* InGaZnO4 (space group P2/m), Hf on In's site next to a vacancy of Zn, Ga and Zn ordered in rows, charge 0, spin 1/2, on the In site with 6 O at a mean 2.19 Å, about C1 symmetry, nucleus: O with 2 Ga at 1.86 to 2.18 Å and 2 Zn at 2.01 to 2.02 Å, 2.53 Å from the atom with the most spin: DD-PBE0 on HSE06 geometries (remark: this charge is never the stable one) isotropic ¹⁷O hyperfine coupling a -13.0 MHz, axial ¹⁷O hyperfine coupling b (A∥ = a + 2b) -14.3 MHz, quadrupole coupling eQVzz/h of ¹⁷O -2.81 MHz, net spin on the atom (in its Voronoi cell) 0.079 electrons
* an isolated pair of neutral Be and Pd atoms, lowest electronic state found, spin-unrestricted: scalar-relativistic r²SCAN net number of unpaired spins (1.5 Å apart) 0.00, net number of unpaired spins (1.6 Å apart) 0.00
* adatom on Co(0001), reaction Co(CO)* + CO(g) → Co(CO)2* at the added Co atom (originally bonded to 3 Co), 1.31 nm² cell: r²SCAN+rVV10 (remark: not checked against measurements; a state may be metastable) reaction energy of the ligand's uptake -2.54 eV
* an O vacancy near the interface of amorphous HfO2 on amorphous Al2O3, 0.3 Å into the amorphous Al2O3 from interface 2, at a site bonded to 1 Al + 2 Hf: HSE06 (remark: one site in one model) net spin moment (charge state +1) 1 μB, shortest distance across the vacancy, Al-Hf (charge state +1) 3.27 Å, largest Hirshfeld spin of one atom, on Hf (charge state +1) 0.31 μB
* clean Mo(110), F atom (in C4F4; bonded to C, and to Mo of the surface; one of 2 alike) of reacted hexafluorobutadiene (split into C4F4 (on Mo) and 2 × F (on Mo)), coverage 0.89 per nm²: r²SCAN ΔSCF on r²SCAN+rVV10 geometries (remark: not checked against measurements; other products may be lower) core-level F 1s binding-energy shift (relative to F bonded to C in gaseous C4F6, 1.31 Å from its heavy neighbour, after adding the adsorbate-free surface's work function) -4.89 eV, initial-state part of the F 1s shift (relative to F bonded to C in gaseous C4F6, 1.31 Å from its heavy neighbour, after adding the adsorbate-free surface's work function) -1.21 eV, final-state (screening) part of the F 1s shift (relative to F bonded to C in gaseous C4F6, 1.31 Å from its heavy neighbour, after adding the adsorbate-free surface's work function) -3.68 eV
* gas-phase reaction AlBr3 + HF → AlFBr2 + HBr: PBE0-D3(BJ) (remark: not checked against measurements; the saddle lies below the separated products; the reactants first form a complex; the barrier from the reactants' complex may be much higher) activation enthalpy at 298 K (one step, from separated reactants) -38.8 kJ/mol, activation entropy at 298 K and 1 bar (one step, from separated reactants) -135 J/(mol K)
* cobalt disilicide, non-close-packed step running along [112̄] on the (111) surface, fluorite structure, unreconstructed, terrace ending in a whole Si-Co-Si layer, one layer high, from the vicinal (132) surface with terraces 7.5 Å wide, lowest-energy edge termination in PBEsol at midway chemical potentials, whose least coordinated atom is Si with 5 neighbours, with 1 more Si atom per period than the crystal and its terraces would have: LDA on rescaled PBEsol geometries (remark: the same calculation in r2SCAN+rVV10 missed its lab check) step formation energy per period (chemical potentials midway between the pure elements' limits) 1418 meV, step formation energy per length (chemical potentials midway between the pure elements' limits) 219.0 meV/Å, step formation energy per period (Co-rich, at pure Co's chemical potential) 1880 meV, step formation energy per period (Si-rich, at pure Si's chemical potential) 957 meV
* corundum (alumina), point defect Ru_Al, in its lowest form at each charge: r²SCAN (remark: not checked against measurements) transition level above valence band (+1/0) 2.16 eV, pressure coefficient of the transition level's height above the valence band (+1/0) 1 meV/GPa, pressure coefficient of the transition level's depth below the conduction band (+1/0) 48 meV/GPa